Calculated properties

With PBEsol+DMFT, we obtain for NiSi (space group Pmmn) (+5.4% shear strain between [010] and [100]) a maximum PM-phase persistent d-shell moment of 0.009 μ_B, a highest instantaneous on-site magnetic moment of the d electrons of 0.967 μ_B and a ratio of the quasiparticle effective mass to the band mass of 1.113.
Calculations on potassium barium tantalum oxide (K₂BaTa₂O₇) (space group I4/mmm, no. 139) with DFT-HSE06 yield a calculated bandgap energy of 3.59 eV.